DFT (r2SCAN) predicts that Zr3BN5 [P4/ncc] has a formation energy of -1.5 eV atom⁻¹.